r2SCAN+rVV10 gives Fe3CoB2 (Fmm2) a formation energy of -0.25 eV per atom.
r2SCAN+rVV10 predicts that In3AsS6 (P41212) has a mean atomic volume of 23.7 Å^3/atom.
r2SCAN+U predicts that ZnNi2ZrO5 (P21/c) has a density of 6.11 g/cm³ and an energy relative to competing phases of 66 meV per atom.
DFT-r2SCAN gives NiCo2S4 (Fd-3m) a G-modulus of 60 GPa and a Young's modulus of elasticity of 156 GPa.
DFT-r2SCAN gives CoNi5Si3 (Amm2) a G-modulus of 86 GPa and a Young's modulus of elasticity of 229 GPa.
r2SCAN+U gives Cu2Ni3O5 (C2/m) a largest atomic magnetic moment of 1.65 μB, a saturation magnetization of 0.00 T and an energy change from FM to the most stable non-FM ordering of -102 meV per magnetic atom.
DFT-r2SCAN gives the (211) KBaNb2O6 surface (Fm-3m) a surface energy γ of 1.22 J/m².
DFT-r2SCAN predicts that CoAlB4 (Cmmm) (remark: the magnetic order is undecided) has a magnetic moment of 0.00 μB/atom.